Formula	Space group	Method	Remark	E_f [eV atom⁻¹]
Bi₂SnZn	I-42d, no. 122	HSE06	doubtful: it includes the strain energy of another functional's geometry	0.0
Hg3Be2Se5	R3m	optPBE-vdW	-	-0.3
La2PtAu	P4/mmm	PET-OMat-S (machine-learned potential)	-	-0.9
AgBaYZn₃	Cc, no. 9	GGA-PBEsol	-	-0.2
Ag₆O₆Te	R-3, no. 148	WC	doubtful: it includes the strain energy of another functional's geometry	-0.3
Al5P2As2Sb	Imm2	PET-OMAD-S (machine-learned potential)	-	-0.4
BeS₄SeZn₄	Imm2, no. 44	r²SCAN	-	-1.0
ordered In₀.₂₅Ga₀.₇₅P₀.₇₅As₀.₂₅	R3m, no. 160	OFR2	-	-0.4